DFT results

Q: What does r²SCAN give for a Zn atom (bonded to 4 O at 1.89 to 2.07 Å) in melt-quenched amorphous InGaZnO<sub>4</sub> (quench rate 270 K/ps) (quenched structure 2, no defects) (remark: such values missed their lab check; a learned potential made the glass)?
A: The electric quadrupole interaction constant C_Q(⁶⁷Zn) is 28.7 MHz and the EFG asymmetry parameter η is 0.30.